Computed values

1. orthorhombic NbPtSi (#62), point defect Co_Pt, 1 out of 8: DFT (PBEsol) density of states within about 0.4 eV of the Fermi level 0.574 states/eV per atom
2. orthorhombic InGaSb2 (#21): SOGGA density of states within about 0.4 eV of the Fermi level 0.437 states/eV per atom
3. tetragonal Sc2Pd2Pb (#127), neutral point defect V_Pb, 30-atom supercell: r2SCAN+SOC density of states within about 0.4 eV of the Fermi level 0.572 states/eV per atom
4. Ca5Ga3 (Fmmm), Ba substituting for Ca (4-fold site), 1 in 20: DFT (r2SCAN) density of states within about 0.4 eV of the Fermi level 0.714 states/eV per atom
5. Mg4YPt5 (P4/mmm), neutral Pt vacancy (site 1 of 3), 40-atom cell: vdW-DF2 density of states within about 0.4 eV of the Fermi level 0.331 states/eV per atom
6. tetragonal FeIr2Pt (#119), point defect Ru_Fe, 1 out of 8: r2SCAN+rVV10 density of states within about 0.4 eV of the Fermi level 0.838 states/eV per atom, spin polarisation near the Fermi level -7.43 %, net spin moment of the cell 25.81 μB, largest spin moment on one atom 3.391 μB
7. TaSi3C4 (Amm2), neutral Li interstitial, 32-atom cell: SOGGA density of states within about 0.4 eV of the Fermi level 0.282 states/eV per atom
8. orthorhombic TaIr (#51), point defect Sb_Ta (site 1 of 2), 1 out of 12: HSE03 density of states within about 0.4 eV of the Fermi level 0.617 states/eV per atom